r2SCAN on r2SCAN+rVV10 geometries run on O-covered Ir(111) (0.25 ML, fcc sites, 2×2), surface Ir atom (bonded to 9 Ir, and to Si of the adsorbate; 1.2 Å below the adsorbate-free surface's top heavy atom) beside intact adsorbed SiH2, surface coverage 0.98 nm⁻² (remark: at best metastable, as a reacted form is lower; a bond of the surface opens) finished: Ir Bader charge (ground state) = -0.57 e, QTAIM charge of Ir in the presence of the core hole, including the hole's charge = -0.68 e